Within r²SCAN with semicore states, an O atom (bonded to 3 In at 2.09 to 2.12 Å) in amorphous In-Zn-O with In:Zn = 2:1 (quenched, defect-free, sample ID 7) (remark: such values missed their lab check; a learned potential made the glass) is found to have a ¹⁷O quadrupole coupling constant (C_Q) of 5.69 MHz.